{"formula": "amorphous indium zinc oxide with an atomic In:Zn ratio of 2:1", "case": "In atom (bonded to 5 O and 1 H; to 6 O without the defect; 2.26 Å from the defect) at an O vacancy holding two H (charge +2; as one H on metal and a hydroxyl; the missing O was bonded to 4 In; nearest metals In at 2.1 Å, In at 2.3 Å, In at 2.3 Å, In at 2.7 Å and Zn at 3.7 Å)", "xc": "DFT-r2SCAN", "remark": "not checked against measurements; a learned potential made the glass; without the cell's charged background, about 0.2 eV higher per unit of positive charge; with the core hole its sign may differ", "initial-state In 1s binding-energy shift (relative to its element's mean in the defect-free film) [eV]": 0.32, "initial-state In 1s binding-energy shift (relative to the same atom without the defect) [eV]": 0.20}
{"formula": "amorphous-phase In2O3", "case": "In atom (bonded to 6 O; 3.92 Å from the defect) at interstitial H (charge -1; as a hydroxyl; nearest metals In at 2.6 Å, In at 2.7 Å, In at 2.7 Å, In at 2.7 Å and In at 2.9 Å)", "xc": "DFT-r2SCAN", "remark": "not checked against measurements; a learned potential made the glass; it may ionize in a larger cell; metals trap two of the electrons, and in HSE06 such forms are almost never as stable as charge +1; without the cell's charged background, about 0.2 eV higher per unit of positive charge; with the core hole its sign may differ", "initial-state In 1s binding-energy shift (relative to its element's mean in the defect-free film) [eV]": -0.33, "initial-state In 1s binding-energy shift (relative to the same atom without the defect) [eV]": -0.11}
{"formula": "amorphous In-Ga-Zn oxide (In:Ga:Zn = 4:1:1)", "case": "In atom (bonded to 5 O; to 6 O without the defect; 3.69 Å from the defect) at an O vacancy holding two H (charge +2; as one H on metal and a hydroxyl; the missing O was bonded to 3 In; nearest metals In at 2.1 Å, In at 2.1 Å, In at 2.2 Å, In at 3.0 Å and In at 3.5 Å)", "xc": "DFT-r2SCAN", "remark": "not checked against measurements; a learned potential made the glass; the structure isn't a minimum in HSE06; without the cell's charged background, about 0.2 eV higher per unit of positive charge; with the core hole its sign may differ", "initial-state In 1s binding-energy shift (relative to its element's mean in the defect-free film) [eV]": 0.33, "initial-state In 1s binding-energy shift (relative to the same atom without the defect) [eV]": 0.01}
{"formula": "amorphous In-Ga-Zn oxide (In:Ga:Zn = 3:1:1)", "case": "In atom (bonded to 5 O; 3.56 Å from the defect) at an O vacancy holding two H (charge 0; as two H on metals; the missing O was bonded to 1 In and 2 Ga; nearest metals Ga at 2.0 Å, Ga at 2.2 Å, In at 2.7 Å, In at 3.4 Å and In at 3.6 Å)", "xc": "DFT-r2SCAN", "remark": "not checked against measurements; a learned potential made the glass; with the core hole its sign may differ", "initial-state In 1s binding-energy shift (relative to its element's mean in the defect-free film) [eV]": -0.16, "initial-state In 1s binding-energy shift (relative to the same atom without the defect) [eV]": 0.16}
{"formula": "In-Ga-Zn oxide (amorphous, 10:1:1 metal atomic ratio)", "case": "In atom (bonded to 5 O; to 6 O without the defect; 2.90 Å from the defect) at an O vacancy holding one H (charge +1; as H on metal; the missing O was bonded to 4 In; nearest metals In at 2.1 Å, In at 2.1 Å, In at 2.5 Å, In at 2.9 Å and Zn at 3.7 Å)", "xc": "DFT-r2SCAN", "remark": "not checked against measurements; a learned potential made the glass; without the cell's charged background, about 0.2 eV higher per unit of positive charge; with the core hole its sign may differ", "initial-state In 1s binding-energy shift (relative to its element's mean in the defect-free film) [eV]": 0.14, "initial-state In 1s binding-energy shift (relative to the same atom without the defect) [eV]": -0.26}
{"formula": "amorphous indium gallium oxide with an atomic In:Ga ratio of 1:2", "case": "In atom (bonded to 6 O; to 5 O without the defect; 3.51 Å from the defect) at an O vacancy (charge +2; the missing O was bonded to 1 In and 3 Ga; nearest metals Ga at 1.8 Å, Ga at 2.3 Å, In at 2.8 Å, Ga at 3.2 Å and Ga at 3.5 Å)", "xc": "DFT-r2SCAN", "remark": "not checked against measurements; a learned potential made the glass; without the cell's charged background, about 0.2 eV higher per unit of positive charge; with the core hole its sign may differ", "initial-state In 1s binding-energy shift (relative to its element's mean in the defect-free film) [eV]": 0.08, "initial-state In 1s binding-energy shift (relative to the same atom without the defect) [eV]": 0.24}
{"formula": "In-Ga-Zn oxide (amorphous, 2:1:3 metal atomic ratio)", "case": "In atom (bonded to 5 O and 1 H; to 6 O without the defect; 1.97 Å from the defect) at an O vacancy holding one H (charge -1; as H on metal; the missing O was bonded to 3 In and 1 Zn; nearest metals In at 2.0 Å, In at 2.1 Å, Zn at 2.4 Å, Zn at 3.2 Å and Zn at 3.2 Å)", "xc": "DFT-r2SCAN", "remark": "not checked against measurements; a learned potential made the glass; it may ionize in a larger cell; metals trap two of the electrons, and in HSE06 such forms are almost never as stable as charge +1; includes a lasting rearrangement of the glass; without the cell's charged background, about 0.2 eV higher per unit of positive charge; with the core hole its sign may differ", "initial-state In 1s binding-energy shift (relative to its element's mean in the defect-free film) [eV]": -0.06, "initial-state In 1s binding-energy shift (relative to the same atom without the defect) [eV]": 0.17}
{"formula": "amorphous indium zinc oxide with an atomic In:Zn ratio of 5:1", "case": "In atom (bonded to 5 O; 2.69 Å from the defect) at interstitial H (charge -1; as a hydroxyl; nearest metals Zn at 2.3 Å, Zn at 2.6 Å, In at 2.7 Å, In at 2.7 Å and In at 3.0 Å)", "xc": "DFT-r2SCAN", "remark": "not checked against measurements; a learned potential made the glass; it may ionize in a larger cell; metals trap two of the electrons, and in HSE06 such forms are almost never as stable as charge +1; includes a lasting rearrangement of the glass; without the cell's charged background, about 0.2 eV higher per unit of positive charge; with the core hole its sign may differ", "initial-state In 1s binding-energy shift (relative to its element's mean in the defect-free film) [eV]": 0.47, "initial-state In 1s binding-energy shift (relative to the same atom without the defect) [eV]": -0.27}
{"formula": "amorphous indium gallium oxide with an atomic In:Ga ratio of 3:1", "case": "In atom (neighbours O at 2.09, 2.10, 2.11, 2.14, 2.19 and 2.63 Å; nearest metal In at 3.22 Å; 3.15 Å from the defect) at interstitial H (charge +1; as a hydroxyl; nearest metals Ga at 2.5 Å, In at 2.5 Å, In at 2.6 Å, In at 2.6 Å and In at 3.1 Å)", "xc": "DFT-r2SCAN", "remark": "not checked against measurements; a learned potential made the glass; without the cell's charged background, about 0.2 eV higher per unit of positive charge; with the core hole its sign may differ", "initial-state In 1s binding-energy shift (relative to its element's mean in the defect-free film) [eV]": -0.06, "initial-state In 1s binding-energy shift (relative to the same atom without the defect) [eV]": 0.29}
{"formula": "In-Ga-Zn oxide (amorphous, 3:2:1 metal atomic ratio)", "case": "In atom (bonded to 6 O; 3.65 Å from the defect) (the lower in shift of 2 such) at interstitial H (charge -1; as H on metal; nearest metals Ga at 1.6 Å, Ga at 2.9 Å, In at 3.0 Å, Zn at 3.5 Å and Ga at 3.5 Å)", "xc": "DFT-r2SCAN", "remark": "not checked against measurements; a learned potential made the glass; usually not the lowest form at this charge; without the cell's charged background, about 0.2 eV higher per unit of positive charge; with the core hole its sign may differ", "initial-state In 1s binding-energy shift (relative to its element's mean in the defect-free film) [eV]": -0.35, "initial-state In 1s binding-energy shift (relative to the same atom without the defect) [eV]": -0.14}